Calculations on substitutional Mn on the Mg site in rock-salt magnesium oxide (charge 0, spin 5/2, about Oh symmetry, nucleus: Mn with 6 O at 2.16 Å, part of the defect and with the most spin) with PBEsol on HSE06 geometries yield a net spin on the atom (in its Voronoi cell) of 4.448 electrons.
Calculations on a pair made of substitutional Al on the Ga site and substitutional Ca on the Ga site in alpha-gallium nitride (charge 0, spin 1/2, about C1 symmetry, nucleus: N with 4 Ga at 1.92 to 1.96 Å, 2.89 Å from the atom with the most spin) with r²SCAN on HSE06 geometries (remark: in a test radical the isotropic part was over 25% off the all-electron value) yield an isotropic ¹⁴N hyperfine coupling a of 4.88 MHz and an axial ¹⁴N hyperfine coupling b (A∥ = a + 2b) of 3.84 MHz.
Calculations on a V_O+NH defect near the interface of a-SiO2 on β-Ga2O3(-201) (depth 1.0 Å in β-Ga2O3 (from interface 1)) with HISS (remark: one site in one model; shallow levels aren't counted; the passivant doesn't stay bonded at the defect; includes a wider rearrangement of the stack; a more oxidized form may be more stable; a charge that is stable in HSE06 wasn't tried in r2SCAN) yield a stable charge with the Fermi level at the VBM of β-Ga2O3 of 6 e and a stable charge with the Fermi level at the CBM of β-Ga2O3 of 0.00 e.
With rev-vdW-DF2, we obtain for an ordered monolayer of the thiol C11H22S (R-SH → RS* + ½ H2, R = undec-10-enyl) on clean Ta(110) (remark: not checked against measurements; a small difference, which magnifies errors) a reaction energy per added molecule (on going from 3.72 to 4.35 per nm², negative if favourable) of -3.4 eV and a reaction energy per added molecule (on going from 4.35 to 5.21 per nm², negative if favourable) of -2.6 eV.
Calculations on a bilayer of GaSe-type GaInS2 (S-Ga-In-S from the bottom) in AbbA AccA stacking (stacking notation starts at the bottom, capitals mark anions) with optB86b-vdW (remark: not checked against measurements) yield an energy relative to AbbA BaaB stacking of 72.33 meV per unit cell, an interlayer spacing between the facing atomic planes of 3.679 Å and an electrostatic potential step (vacuum above minus below) of -642.1 mV.
Calculations on W migration by the interstitial mechanism in HfB2 (P6/mmm) with optB86b-vdW on r²SCAN geometries (remark: not checked against measurements; a lower path may be missing) yield a migration barrier (within the (001) plane) of 2.32 eV, a upper bound on the migration barrier (in all three dimensions) of 2.65 eV and a migration barrier as a true interstitial, never resting on a host atom's site of 1.89 eV.
Calculations on the reaction Ni(acac)2(g) + SiH3CH3(g) → NiSi(s) + 2 Hacac(g) + 1/5 CH2CCHCCH(g) + 8/5 H2(g) (Hacac: acetylacetone (enol), acac: acetylacetonate) with ωB97M-V with measured sublimation enthalpies and rev-vdW-DF2's formation energy of the solid (remark: this method missed its lab check) yield a reaction enthalpy at 298 K of -0.23 eV.
Calculations on gaseous ScCp2(SiH3) (name: bis(cyclopentadienyl)(silyl)scandium) with ωB97M-V//ωB97X-D3(BJ) yield a Si 3p share of the orbital emptied by vertical ionization of 56 %, a Sc 3d share of the orbital emptied by vertical ionization of 16 %, a H 1s share of the orbital emptied by vertical ionization of 10 %, a Si 3s share of the orbital emptied by vertical ionization of 6 %, a Sc 4s share of the orbital emptied by vertical ionization of 5 % and a root-mean-square radius of the orbital emptied by vertical ionization of 1.8 Å.
Calculations on a Ga atom (bonded to 4 O; 3.19 Å from the defect) at an O vacancy holding one H (charge -1; as H on metal; the missing O was bonded to 2 In, 1 Ga and 1 Zn; nearest metals Ga at 1.9 Å, Zn at 2.1 Å, In at 2.2 Å, In at 2.4 Å and In at 3.6 Å) in amorphous mixed oxide of indium, gallium and zinc in the atomic proportions 3:2:1 with DFT (r2SCAN) (remark: not checked against measurements; a learned potential made the glass; it may ionize in a larger cell; metals trap two of the electrons, and in HSE06 such forms are almost never as stable as charge +1; without the cell's charged background, about 0.2 eV higher per unit of positive charge; with the core hole its sign may differ) yield an initial-state Ga 1s binding-energy shift (relative to its element's mean in the defect-free film) of 0.07 eV and an initial-state Ga 1s binding-energy shift (relative to the same atom without the defect) of 0.01 eV.
With RPBE ΔSCF on r²SCAN+rVV10 geometries, we obtain for a Cl atom (bonded to 3 Ag of the surface) of the adsorbed product of the step MoCl5 → MoCl4* + Cl* on bare Ag(111) (coverage 0.87 per nm²) (remark: its lab check passed, but had no case like this; may be in another magnetic state; the product may have lower forms) a core-level Cl 2p3/2 binding energy (from the Fermi level, calibrated to one measured line) of 196.68 eV.
Calculations on a Ga atom (bonded to 4 O at 1.82 to 1.92 Å) (the higher in coupling of 2 such) in a-GaZnO (Ga:Zn = 1:2) (sample 6, generated by quenching, no defect introduced) with LAK on r²SCAN geometries (remark: such values missed their lab check; a learned potential made the glass) yield a quadrupole coupling C_Q of ⁷¹Ga of 14.9 MHz.
With r²SCAN molecular dynamics, we obtain for one impact of a neutral 50 eV Ar atom on Si(100)-(2×1), with one H on each dimer atom (incident along the normal, on a line that passes 0.35 Å from H 1.4 Å above the top and 0.28 Å from Si at the top, slab at 0 K) (remark: one trajectory, not a mean) a kinetic energy of the atoms that stay (at the run's end, after 443 fs) of 6.09 eV, a gain in potential energy (at the run's end, after 443 fs) of 19.16 eV and an energy carried off by the damping that stands for the surrounding solid (at the run's end, after 443 fs) of 19.65 eV.